Calculated properties

When Y2PdPtIn4 in Amm2 is calculated with r2SCAN, the states at Fermi level with spin-orbit coupling is 0.38 per eV per atom. When Bi2AsSe in R-3m is calculated with r2SCAN+rVV10, the states at Fermi level with spin-orbit coupling is 0.44 per eV per atom. We ran r2SCAN+rVV10 on MgXe2 in P4/nmm and found that its states at Fermi level with spin-orbit coupling is 0.19 per eV per atom and its cohesive energy with spin-orbit coupling is 0.42 eV/atom. When Cu3SnO4 in I-42m is calculated with r2SCAN+U, the states at Fermi level with spin-orbit coupling is 0.19 per eV per atom. When Mg3AuBi in P21/m is calculated with r2SCAN, the states at Fermi level with spin-orbit coupling is 0.30 per eV per atom. When LaIrGa5 in P4/mmm is calculated with r2SCAN, the states at Fermi level with spin-orbit coupling is 0.29 per eV per atom. We ran r2SCAN on La5Ru2Pt in I4/mcm and found that its states at Fermi level with spin-orbit coupling is 0.67 per eV per atom and its cohesive energy with spin-orbit coupling is 5.08 eV/atom. We ran r2SCAN on Ni12Pt3Cu in P4/mmm and found that its states at Fermi level with spin-orbit coupling is 1.12 per eV per atom and its cohesive energy with spin-orbit coupling is 4.68 eV/atom.